First-principles data

the gas-phase reaction HfCl3(OtBu) → HfCl3 + OtBu
functional: a collision-limit estimate on ωB97M(2)//PBE0-D3(BJ)
remark: not checked against measurements
upper-limit estimate of log10(k$_∞$ / s⁻¹) at T = 200 °C: -39.8
upper-limit estimate of log10(k$_∞$ / s⁻¹) at T = 300 °C: -29.4
upper-limit estimate of log10(k$_∞$ / s⁻¹) at T = 400 °C: -22.2

amorphous GeO$_2$ with one added Cu atom, charge state 0, averaged over cells
functional: DD-PBE0 on r2SCAN geometries
remark: not checked against measurements; a learned potential made the glass
migration barrier over 10 Å from the lowest-energy site: 2.31 eV

Se⁻ production from gas-phase SeO by electron attachment with O atom loss
functional: CCSD(T)//ωB97X-D3(BJ)
remark: not checked against measurements
thermochemical threshold at 0 K: 2.33 eV

Ca + Ag system (two neutral atoms in free space), lowest electronic state found, relative to the separated-atom limit
functional: scalar-relativistic CCSD(T)
remark: not checked against measurements
pair interaction energy at an interatomic distance of 1.3 Å: 36.59 eV
pair interaction energy at an interatomic distance of 1.4 Å: 24.44 eV
pair interaction energy at an interatomic distance of 1.5 Å: 16.28 eV
pair interaction energy at an interatomic distance of 1.6 Å: 10.82 eV
pair interaction energy at an interatomic distance of 1.8 Å: 4.660 eV
pair interaction energy at an interatomic distance of 2 Å: 1.677 eV

cristobalite-like germanium(IV) selenide [I$\bar{4}$2d], Mo dopant on a Ge site, chemical potentials referenced to the elemental phases
functional: rev-vdW-DF2 with HSE06 band edges
remark: not checked against measurements
formation energy with the Fermi level at midgap: 1.01 eV
most stable charge state with the Fermi level at midgap: 1 e

fluorinated monoclinic HfO$_2$($\bar{1}$11) with a surface F density of 18.3 × 10¹⁴ cm⁻², C atom (bonded to 3 F and C; one of 2 alike) of intact adsorbed hexafluoroacetylacetone (enol), at a coverage of 0.76/nm²
functional: r2SCAN ΔSCF on r2SCAN+rVV10 geometries
remark: its lab check passed, but had no case like this; the surface is metastable, as it has a lower form; a bond of the surface opens
C 1s XPS peak position on a binding-energy scale zeroed at the adsorbate-free surface's vacuum level and calibrated with one measured line: 298.67 eV

pristine W(110), reaction HfI4 → HfI3* + I* at a full inhibitor layer of ethanol (bound by EtOH → C2H5O* + ½ H2; 6.7 per nm²), less one molecule per cell,, surface cell area 1.48 nm²
functional: optB88-vdW//r2SCAN+rVV10
remark: not checked against measurements; the inhibitors move aside, over an unknown barrier; the reference layer relaxed to a lower form
reaction energy with the products still adsorbed, referenced to the separated reactants: 0.07 eV

amorphous Ga-Zn oxide (Ga:Zn = 1:2), Zn atom (neighbours O at 1.92, 1.99 and 2.02 Å; H at 1.64 Å; nearest metal Zn at 2.90 Å; 1.64 Å from the defect) at interstitial H (charge -1; as H on metal; nearest metals Zn at 1.6 Å, Zn at 1.7 Å, Zn at 2.9 Å, Ga at 3.0 Å and Zn at 3.2 Å)
functional: r2SCAN ΔSCF
remark: not checked against measurements; a learned potential made the glass; usually not the lowest form at this charge; without the cell's charged background, about 0.2 eV higher per unit of positive charge
Zn 2p binding energy relative to the average for zinc in the defect-free film: 0.31 eV

(101) facet of SiO$_2$ (α-cristobalite) terminated by NH$_2$ at an areal density of 4.9 nm⁻², band of the symmetric C-H stretch of CH3 bonded to C (3 modes per cell) at the reacting site after the step N-H* + Hf(NEtMe)4 → N-Hf(NEtMe)3* + HNEtMe, 1.6 nm² surface cell
functional: r2SCAN+rVV10
remark: such values missed their lab check in r2SCAN+rVV10; one of several forms of this termination; the product may have lower forms
intensity-weighted band center in the harmonic approximation: 3005 cm^-1
anharmonicity-corrected wavenumber (Morse model): 2876 cm^-1
harmonic frequency of the deuterated isotopologue (D replacing H): 2160 cm^-1

aqueous conversion of [CeF(H2O)7]³⁺ (square antiprismatic, singlet) to [CeF(H2O)8]³⁺ (tricapped trigonal prismatic, singlet), balancing H2O in the liquid state
functional: ωB97M-V/SMD//B3LYP-D4 with no outer waters
remark: not checked against measurements
ΔG°(25 °C): 2.8 kJ/mol

polar orthorhombic (Pca21) Hf0.75Zr0.25O2 with uncompensated vacancies on 4.69% of the O sites, stress-free, one quasi-random Hf24Zr8O61 cell, single domain, axis 1 the long one and 3 along the polarization as counted from fluorite
functional: HSE06 hybrid DFT
remark: not checked against measurements
elastic stiffness C$_{44}$: 93 GPa
elastic stiffness C$_{55}$: 86 GPa
elastic stiffness C$_{66}$: 128 GPa

amorphous Al$_2$O$_3$ surface bearing 7.2 OH groups per nm², reaction OH* + HCOOH → O2CH* + H2O, 1.11 nm² surface unit cell, gas-phase pressure of 10 Pa
functional: transition-state theory on ωB97M-V//r2SCAN+rVV10
remark: r2SCAN+rVV10 missed its lab check on sticking probabilities; one patch of a glass that a learned potential made; the slab has a lower form; with estimated vibrations
log10 of the rate constant of the reverse reaction in s⁻¹ at 250 °C: 11.8
log10 of the fraction of impinging molecules that react at 250 °C: -0.1

amorphous InGaZnO$_4$ quenched at 3 K/ps, O atom (bonded to 1 In, 1 Ga and 1 Zn at 1.86 to 2.13 Å), defect-free, melt-quenched sample 4
functional: r2SCAN with semicore states
remark: such values missed their lab check; a learned potential made the glass; the sign means little, as η is near 1
¹⁷O quadrupole coupling constant (C_Q): 2.88 MHz

Si vacancy with added 4 H near the interface of nitrided SiO2 on 4H-SiC(11-20), 2.2 Å on the 4H-SiC side of interface 1
functional: r2SCAN meta-GGA
remark: one site in one model; one charge is only metastable; the same calculation in HSE06 missed its lab check
thermodynamic charge-state transition energy (+2/+1) measured from the valence band top of 4H-SiC: -0.62 eV
thermodynamic charge-state transition energy (+2/0) measured from the valence band top of 4H-SiC: -0.73 eV
thermodynamic charge-state transition energy (+1/0) measured from the valence band top of 4H-SiC: -0.84 eV

the aqueous cleavage of the Si-O bond of Si(OSiH3)3-OH (a cluster model of SiO2) by NH2OH (by its O), 3 further explicit waters, etchant at 1 mol/L, associative path
functional: ωB97M-V/C-PCM//B3LYP-D4
remark: this method missed its lab check; the change with temperature is unreliable
log10 of the reaction rate per bond in 1/s from the Eyring equation at 80 °C with 1 M etchant: -1.0

metal-ferroelectric-metal stack of (001)-oriented P4mm PbTiO$_3$ and Pd(001) electrodes at zero bias, 16 cation planes thick, ending in TiO2 below and PbO above, fcc Pd strained to fit the film, abrupt single-domain model, at the top electrode
functional: LDA on r2SCAN+rVV10 geometries
remark: the same calculation in r2SCAN+rVV10 missed its lab check; carriers spilled into the film in r2SCAN+rVV10, so barriers and fields reflect a pinned band edge, not the interface; includes any change in the interface's bonding
Φ$_n$(P away from electrode) − Φ$_n$(P toward electrode): 0.71 eV